First-principles data

Crystal	System	Theory	Remark	Result
Si2H6_ads → 2 SiH3_ads on IrSi(011) (Si-term., b < a < c)	-	rev-vdW-DF2	not checked against measurements	reaction energy (each species adsorbed separately) -2.52 eV
non-crystalline HfO2 with 6.7 surface OH groups per square nanometer	MoO2Cl2 adsorbed on a full inhibitor layer of trimethoxy(propyl)silane (bound by Si(nPr)(OMe)3 + H* → SiC5H13O2* + CH4O; 2.5 per nm²), less one molecule per cell,, 1.19 nm² supercell	r2SCAN+rVV10	one patch of a glass that a learned potential made	shortest distance from the molecule's Cl to the surface's H 2.51 Å; shortest distance from the molecule's O to the surface's Hf 2.29 Å; shortest distance from the molecule's Mo to the surface's O 2.01 Å; height of the precursor's Mo above the undisturbed layer's top heavy atom -2.4 Å; net Bader charge of the adsorbed molecule -0.24 e